formula	symmetry	functional	surface energy [J/m²]
Li₅AsSe₄Br₂ (100)	Amm2	r2SCAN+rVV10	0.33
HfTa₃N₆ (20-1)	P2₁/m	DFT (r2SCAN)	1.37